First-principles data

Crystal, Space group, Theory, Calculated G₀W₀+SOC gap difference Eg(direct) − Eg(fundamental) [eV]
Ag2CdGeSe2S2, No. 5, G₀W₀@r2SCAN (with r2SCAN's spin-orbit coupling added), 0.00